Computed values

Compound	Symmetry	Case	Theory	Result
B2Al4PAs5	Cm	-	PBEsol	formation energy per atom -0.2 eV atom⁻¹
cubic cesium tin tribromide	Pm-3m	+1.2% (111) biaxial strain	GW (G₀W₀@PBE)	calculated Eg (direct) 0.815 eV